monoclinic PtHfS₄ (P2/m) / PBE / me* 0.44 m0
orthorhombic Hf₃SiO₈ (Immm), (100)-plane biaxial strain: -0.75% / LAK / calculated VBM–CBM gap 3.4 eV